First-principles data

## gas-phase dissociative ionization e⁻ + tBuF → tBu⁺ + F + 2 e⁻, parent molecule: tert-butyl fluoride
r2SCAN-D4//ωB97X-D3(BJ) results
thermodynamic threshold (T = 0 K): 11.53 eV

## the gas-phase dissociative ionization e⁻ + AuMe(PF3) → Au(PF3) + CH3⁺ + 2 e⁻
ωB97M-V//ωB97X-D3(BJ) results
remark: not checked against measurements
thermodynamic threshold (T = 0 K): 13.06 eV

## reaction GeF4(PH3)(g) + e⁻ → GeF3(PH3)(g) + F⁻(g)
ωB97M-V//ωB97X-D3(BJ) results
remark: not checked against measurements
thermodynamic threshold (T = 0 K): 1.74 eV

## gas-phase dissociative electron attachment e⁻ + AuMe(PF3) → AuMe⁻ + PF3
B2GP-PLYP-D3(BJ)//ωB97X-D3(BJ) results
remark: not checked against measurements
thermodynamic threshold (T = 0 K): 0.96 eV

## reaction FeCl2(CO)(g) + e⁻ → FeCl2⁻(g) + CO(g)
ωB97M-V//ωB97X-D3(BJ) results
remark: not checked against measurements
thermodynamic threshold (T = 0 K): -1.65 eV

## gas-phase dissociative electron attachment e⁻ + Rh(allyl)(CO) → Rh(CO) + allyl⁻
B2GP-PLYP-D3(BJ)//ωB97X-D3(BJ) results
remark: not checked against measurements
thermodynamic threshold (T = 0 K): 2.60 eV

## e + LaBr → La+ + Br- + e (ion-pair production, gas phase)
B2GP-PLYP-D3(BJ)//ωB97X-D3(BJ) results
remark: not checked against measurements; a ground state's spin is unsure; an atom's spin-orbit lowering may be too small
thermodynamic threshold (T = 0 K): 6.96 eV

## electron-impact cracking of TaS2 gas to TaS⁺ + S + 2e⁻
PBE0-D3(BJ)//ωB97X-D3(BJ) results
remark: not checked against measurements; a ground state's spin is unsure
thermodynamic threshold (T = 0 K): 12.78 eV

## ZrF3(AsH3) + F⁺ + 2e⁻ channel in the electron ionization of gas-phase ZrF4(AsH3)
ωB97M-V//ωB97X-D3(BJ) results
remark: not checked against measurements
thermodynamic threshold (T = 0 K): 24.17 eV

## gas-phase dissociative electron attachment e⁻ + SiCl2(SMe) → SiCl(SMe) + Cl⁻
PBE0-D3(BJ)//ωB97X-D3(BJ) results
remark: not checked against measurements
thermodynamic threshold (T = 0 K): -0.55 eV

## gas-phase ion-pair formation e⁻ + Mo(NtBu)Cl2 → Mo(NtBu)Cl⁺ + Cl⁻ + e⁻
B2GP-PLYP-D3(BJ)//ωB97X-D3(BJ) results
remark: not checked against measurements; spin-contaminated
thermodynamic threshold (T = 0 K): 8.11 eV

## gas-phase dissociative electron attachment e⁻ + HfH(vinyl)3 → Hf(vinyl)3⁻ + H
CCSD(T)//ωB97X-D3(BJ) results
remark: not checked against measurements
thermodynamic threshold (T = 0 K): 2.86 eV

## dissociative electron attachment to gas-phase AlClBr2 yielding AlClBr⁻ + Br
B2GP-PLYP-D3(BJ)//ωB97X-D3(BJ) results
remark: not checked against measurements
thermodynamic threshold (T = 0 K): 1.84 eV

## gas-phase dissociative ionization e⁻ + Al(EtCp)Me → Al(EtCp)⁺ + CH3 + 2 e⁻
PBE0-D3(BJ)//ωB97X-D3(BJ) results
remark: not checked against measurements
thermodynamic threshold (T = 0 K): 8.41 eV

## gas-phase dissociative electron attachment e⁻ + MoO2(NMe2) → MoO(NMe2)⁻ + O
ωB97M-V//ωB97X-D3(BJ) results
remark: not checked against measurements
thermodynamic threshold (T = 0 K): 5.65 eV

## gas-phase dissociative electron attachment e⁻ + SiMe2(OSiMe3) → SiMe2 + OSiMe3⁻
PBE0-D3(BJ)//ωB97X-D3(BJ) results
remark: not checked against measurements
thermodynamic threshold (T = 0 K): 1.84 eV